With HSE06, we obtain for NdPd2Ge2 (I4/mmm) a magnetic moment of 0.7 μB per atom. Calculations on C$_{10}$H$_{24}$Cu$_2$N$_4$O$_8$ (P-1, no. 2) (under 8 GPa) with TPSS (remark: not the ground state) yield a magnetic moment of 0.0 μB per atom. With WC, we obtain for Al$_4$RuCr$_3$ (P4/mmm, no. 123) a magnetic moment of 1.1 μB per atom. Calculations on Fe2Co3Al (C2/m) with PBEsol yield a magnetic moment of 1.6 μB per atom. With r2SCAN, we obtain for Pt$_2$CoW (I4/mmm, no. 139) (ferromagnetic order) a magnetic moment of 0.3 μB per atom. With PBEsol, we obtain for Na2FeBr4 (Cmmm) (spins up-up-down) a magnetic moment of 0.2 μB per atom. With r2SCAN, we obtain for SrPbZrVO6 (F-43m) (on the lattice of SrCaZrVO6) a magnetic moment of 0.1 μB per atom. With HSE06, we obtain for Cr2Se2ClI (Pmm2) a magnetic moment of 1.0 μB per atom.